{"compound": "In2Al2PAs3", "space_group": "P-4m2", "method": "GGA-PBEsol", "elastic tensor component C33 [GPa]": 95.57, "elastic tensor component C44 [GPa]": 44.59, "Poisson's ratio νH in the Hill approximation": 0.281, "hardness (Vickers, empirical estimate) [GPa]": 5.144, "longitudinal sound velocity vl (polycrystalline) [km/s]": 4.977, "aggregate shear-wave velocity VS [km/s]": 2.745}
{"compound": "Lu3CuAg2O6", "space_group": "C2/m", "method": "r2SCAN+rVV10", "mean atomic volume [Å^3/atom]": 15.1}
{"compound": "tetragonal ZrVSi", "space_group": "P4/nmm", "method": "PET-OMAD-S (machine-learned potential)", "lowest zone-center optical phonon frequency (negative if imaginary) [cm^-1]": 144.1}
{"compound": "tetragonal AgCuIn2Te4", "space_group": "I-42m", "method": "r2SCAN+D3(BJ)", "remark": "doubtful: the gap is so narrow that the bands may be inverted", "effective mass of electrons [m_0]": 0.04}
{"compound": "tetragonal CaHgZn2Te4", "space_group": "I-4", "method": "r²SCAN", "mean atomic volume [Å^3/atom]": 33.8}
{"compound": "Ba2MgO3", "space_group": "Immm", "method": "HSE", "remark": "doubtful: two programs disagree under PBEsol", "b [Å]": 5.216, "mean distance d_avg of the 6 nearest atoms from the Mg site [Å]": 2.371}
{"compound": "trigonal KRhS2", "space_group": "P-3m1", "method": "rev-vdW-DF2", "lowest zone-center optical phonon frequency (negative if imaginary) [cm^-1]": 110.5}
{"compound": "rhombohedral MgHgS2", "space_group": "R-3m", "system": "(0001)-plane biaxial strain: -0.5%", "method": "LDA", "computed direct band gap [eV]": 1.903}
{"compound": "hexagonal KLuO2", "space_group": "P63/mmc", "method": "PBE0", "bulk modulus [GPa]": 92}
{"compound": "TbRu2B2", "space_group": "I4/mmm", "method": "HSE", "mean atomic volume [Å^3/atom]": 14.8}
{"compound": "rhombohedral RbAgF2", "space_group": "R-3m", "method": "SevenNet-l3i5 (machine-learned potential)", "bulk modulus [GPa]": 15}
{"compound": "monoclinic Ga4Ge4TeS3", "space_group": "Pm", "method": "rVV10", "E_form [eV per atom]": -0.38}
{"compound": "orthorhombic Ca2ZnO3", "space_group": "Immm", "method": "rigid-ion Morse (force field)", "remark": "without LO-TO splitting", "ω_max(Γ) [cm^-1]": 556}
{"compound": "orthorhombic InNbO4", "space_group": "Pnc2", "system": "(001)-plane biaxial strain: +2.4%", "method": "HSE", "computed bandgap energy [eV]": 4.59}
{"compound": "tetragonal BiTaSe4", "space_group": "I41/a", "method": "r²SCAN", "mean atomic volume [Å^3/atom]": 27.8}
{"compound": "Sn2S3Se", "space_group": "P-1", "method": "CHGNet 0.3.0+D3(BJ) (machine-learned potential)", "remark": "without LO-TO splitting", "ω_max(Γ) [cm^-1]": 277}